| formula | space group | case | functional | remark | result | measured |
|---|---|---|---|---|---|---|
| layered hexagonal (held flat) GaN with Sc on 8.33% of the cation sites | - | clamped to the wurtzite phase's (0001) plane at +1% biaxial strain, one quasi-random Ga44Sc4N48 cell | DFT-r2SCAN | not checked against measurements | unit-cell dimension a 3.245 angstrom; c 4.967 angstrom | - |
| low-density a-InGaZnO4 (ρ = 4.75 g/cm³) | - | O atom (bonded to 2 In and 1 Zn at 1.98 to 2.12 Å), defect-free, melt-quenched sample 3 | HSE06 on r2SCAN geometries | such values missed their lab check; a learned potential made the glass | ¹⁷O C_Q -3.32 MHz | - |
| alpha-quartz SiO2 | P3221 | iron substitutional on silicon, charge +1, spin 3/2, about C2 symmetry, nucleus: Fe with 4 O at 1.69 Å, part of the defect and with the most spin | r2SCAN on HSE06 geometries | transition-metal guests' couplings missed their lab check; the orbital term is left out, and may be large | isotropic ⁵⁷Fe hyperfine coupling constant A_iso -12.5 MHz; iron-57 axial hyperfine constant (A∥ − A_iso)/2 -3.57 MHz | - |
| isolated Ta adatom on the bare TiN(100) surface | - | - | r2SCAN+rVV10 | this method missed its lab check on metal adatoms; the program warned about an electronic state | adsorption energy referenced to the isolated gas-phase atom (negative if bound) -4.179 eV | - |
| lutetium magnesium germanide (Lu2MgGe2) | P4/mbm | r2SCAN-optimized geometry | r2SCAN + Boltzmann transport with a constant mean free path | not checked against measurements | transverse ordinary magnetoresistance Δρ/ρ0 (three-axis mean, B × mean free path = 100 T·nm) 2.1 %; transverse ordinary magnetoresistance Δρ/ρ0 (three-axis mean, B × mean free path = 1000 T·nm) 62 %; longitudinal orbital MR (three-axis average, field × mean free path = 100 T nm) 1.0 %; longitudinal orbital MR (three-axis average, field × mean free path = 1000 T nm) 19 % | - |
| H-transfer step from adsorbed RuHCl3 to the Ru(0001) surface, RuHCl3* → RuCl3* + H* | - | - | harmonic transition-state theory on optB88-vdW//rev-vdW-DF2 | the same calculation in rev-vdW-DF2 missed its lab check on barriers | log10 of the rate constant of the forward reaction in s⁻¹ at 200 °C 9.3; log10 of the rate constant of the forward reaction in s⁻¹ at 300 °C 10.2; log10 of the rate constant of the forward reaction in s⁻¹ at 400 °C 10.8; log10 of the reverse reaction rate per site in s⁻¹ at unit coverages and 300 °C 11.0 | - |
| clean Si(001)-2×1, calculated in a cell of four dimers | - | reaction GeH4(g) → GeH3* + H* (dissociative adsorption) at the two atoms of one dimer (bare Si and bare Si), 1.18 nm² slab cell | transition-state theory on r2SCAN+rVV10 | this method missed its lab check on barriers | log10 of the rate constant in s⁻¹ from the adsorbed state at 800 °C 10.7; log10 of the rate constant in s⁻¹ from the adsorbed state at 1000 °C 11.0 | - |
| gas-phase DEA reaction InCl3(AsH3) + e⁻ → InCl2(AsH3) + Cl⁻ | - | - | r2SCAN-D4//ωB97X-D3(BJ) | not checked against measurements | thermochemical onset at 0 K 0.24 eV | - |
| Pb | Fm-3m | (332) slab, off-cut from (111), not reconstructed | r2SCAN+rVV10 on rescaled PBEsol geometries | not checked against measurements | surface energy γ 0.49 J/m² | Pb (fcc, Fm-3m): mean surface energy = 0.6 J/m² |
| V_O in a-In-Zn-O (In:Zn = 1:5) | - | mean over samples, Fermi level at the conduction band minimum, against ½O2 | HSE06 (relaxed in HSE06) | a learned potential made the glass; not checked against measurements | E_f + Em (lowest formation energy, long-range migration barrier), q = +2 3.19 eV | - |
| gas-phase reaction [Zr(OMe)4]2 → 2 Zr(OMe)4 | - | - | PBE0-D3(BJ) | not checked against measurements | dissociation enthalpy at 298 K 124.6 kJ mol⁻¹; reaction entropy at a temperature of 298 K and a pressure of 1 bar 167 J/(mol K) | - |
| titanium-doped wurtzite Zn0.67Mg0.33O (2.08% of the cation sites) with 2.08% compensating cation vacancies | - | zero stress, single Zn30Mg16TiO48 SQS, homogeneous polarization switching via the nonpolar h-BN-like phase | DFT-PBEsol | not checked against measurements | energy barrier to polarisation reversal, ΔEb 38.8 meV per formula unit; E_reversed − E_initial (dopants fixed in place) 5.0 meV per formula unit; ferroelectric polarization Ps along c, half of the total reversal 2P_s 80.0 μC/cm² | - |
| amorphous Si3N4 with surface densities of 4.3 NH2 and 4.3 NH per nm² | - | reaction N-[C2H6ClSi]* + MoO2Cl2 → N-MoOCl2(O[C2H6ClSi])* at a full inhibitor layer of dichlorodimethylsilane (bound by SiMe2Cl2 + H* → SiC2H6Cl* + HCl; 2.6 per nm²), lateral cell area: 1.16 nm² | optB88-vdW//r2SCAN+rVV10 | not checked against measurements; an unconfirmed saddle; its edge-sharing tetrahedra may be unusually reactive; one patch of a glass that a learned potential made; the slab has a lower form | ΔE‡ relative to the separated reactants 1.45 eV; ΔE‡ (from the adsorbed state) 2.22 eV | - |
| the reaction SiCl2OC(CH3)(CHC(CH3)(O))* → acac* + SiCl2* on Ni/Si-terminated NiSi(111) | - | acac: acetylacetonate | r2SCAN+rVV10//rev-vdW-DF2 | not checked against measurements; the surface itself rearranges | reaction energy with each species adsorbed separately 0.20 eV | - |
| rutile SnO2 | - | carbon substitutional on tin | DFT-HSE06 | the host's gap may be too narrow | (+/0) level relative to the valence band maximum 1.16 eV; (+/0) level's depth below the conduction band minimum 1.70 eV | - |
| gas-phase electron-impact dissociative ionization RuH2(CO)4 + e⁻ → H⁺ + RuH(CO)4 + 2e⁻ | - | - | B2GP-PLYP-D3(BJ)//ωB97X-D3(BJ) | not checked against measurements | thermochemical onset at 0 K 16.57 eV | - |
| gas-phase dissociative ionization e⁻ + TiF2(NMe2) → TiF2 + NMe2⁺ + 2 e⁻ | - | - | PBE0-D3(BJ)//ωB97X-D3(BJ) | not checked against measurements; a ground state's spin is unsure; the ion is taken intact, though it has a lower isomer | thermochemical onset at 0 K 12.27 eV | - |
| gaseous CoI⁻ | - | quartet, anion of: cobalt monoiodide | PBE0-D3(BJ)//ωB97X-D3(BJ) | the doublet is spin-contaminated, so the true gap may differ much; a ground state's spin is unsure | electronic energy of the S = 1/2 state relative to the S = 3/2 state 0.33 eV | - |
| the gas-phase reaction Cu(hfac)(vtms) + H2O → Cu(OH)(vtms) + Hhfac | - | hfac: hexafluoroacetylacetonato, vtms: vinyltrimethylsilane | r2SCAN-D4//PBE0-D3(BJ) | not checked against measurements | ΔH(298 K) of reaction 128.4 kJ mol⁻¹ | - |
| Si2N2O on Si(001) | - | Si dangling bond (backed by three Si, a centre of the Pb family) near the interface, 0.9 Å into the Si from interface 1 | DFT-r2SCAN | one site in one model; one charge is only metastable; the same calculation in HSE06 failed its lab check | Et − Ev (+1/0), Si -0.09 eV; Et − Ev (0/-1), Si 0.86 eV | - |
| In/Cu(111) (single adatom) | - | - | DFT-PBEsol | the same calculation in r2SCAN+rVV10 missed its lab check on metal adatoms | adsorption energy referenced to the isolated gas-phase atom (negative if bound) -2.911 eV | - |
| amorphous In-Ga-Zn-O (In:Ga:Zn = 4:1:1) | - | Ga atom (bonded to 4 O; 2.60 Å from the defect) at an O vacancy (charge +2; the missing O was bonded to 3 In and 1 Ga; nearest metals In at 2.2 Å, In at 2.4 Å, Ga at 2.6 Å, In at 2.8 Å and In at 3.8 Å) | LAK on r2SCAN geometries | such values missed their lab check; a learned potential made the glass | NQCC C_Q for Ga-71 25.9 MHz | - |
| pristine molybdenum (110) substrate | - | C atom (in C4O4W; bonded to O and W) of the adsorbed product of the step W(CO)5* → W(CO)4* + CO* (earlier: W(CO)6 dissociates at its bond to CO), adsorbed at an areal density of 0.89/nm² | RPBE ΔSCF on r2SCAN+rVV10 geometries | its lab check passed, but had no case like this; the product may have lower forms | binding energy Eb of the carbon 1s level with respect to the Fermi energy after calibration to one experimental line 285.40 eV | - |
| the gas-phase reaction CoCp(CO) + SiH3OH → CoH(OSiH3)Cp(CO) | - | second reactant: a molecular model of a lone silanol, in its smallest model; surface modeled: silica | ωB97M-V//ωB97X-D3(BJ) | not checked against measurements | molar reaction enthalpy ΔrH at T = 298 K 26.1 kJ mol⁻¹; free enthalpy of reaction ΔrG at 100 °C and 1 bar 96.9 kJ mol⁻¹; free enthalpy of reaction ΔrG at 200 °C and 1 bar 116.5 kJ mol⁻¹; free enthalpy of reaction ΔrG at 300 °C and 1 bar 136.0 kJ mol⁻¹; free enthalpy of reaction ΔrG at 400 °C and 1 bar 155.4 kJ mol⁻¹ | - |